At the r²SCAN level, monoclinic C2Pb5Si3 (Cm, no. 8) shows an average distance from the Pb site to the atoms in its nearest-neighbour shell of 3.120 angstrom.
At the rev-vdW-DF2 level, monoclinic Pb4S2SeTe (Pm, no. 6) shows an average distance from the Pb site to the atoms in its nearest-neighbour shell of 2.956 angstrom.
At the GGA-PBE level, monoclinic CGe2Pb2 (Cm, no. 8) (cell parameters taken from Sn2Ge2C) (remark: doubtful: the result may have an error that comes from the set-up or the analysis) shows an average distance from the Pb site to the atoms in its nearest-neighbour shell of 2.646 angstrom.